Computed values

When W_i migration in wurtzite BeO [P63mc, No. 186] (path: the lowest for long-range travel within one plane, charge +2) is calculated with HSE06 hybrid DFT (remark: a rival form or path lies close; the supercell may bias an open shell's anisotropy; not checked against measurements), the biaxial strain sensitivity of the activation energy for migration, (001) plane, tension positive is 93 meV/%, the lowest (signed) strain coefficient of the migration energy among orientations, under uniaxial tension along [100] is -15 meV/% and the upper limit over orientations of the slope of hopping barrier versus tensile strain, uniaxial loading along [100] is 100 meV/%.